First-principles data

[PBEsol] MgF₂, thin (110)-oriented layer, about 10 Å thick, with H for the outermost F: EA = 2.19 eV
[v2-sregTM] ZrSe₂Cl₂, freestanding sheet: EA = 4.49 eV
[r2SCAN+D3(BJ)] triclinic Si₂Te₂I in #2, freestanding sheet, 1 layer: EA = 3.40 eV
[HSE06] (010)-oriented orthorhombic In₄GaP₄As surface in #44, 6.2 Å film: EA = 4.58 eV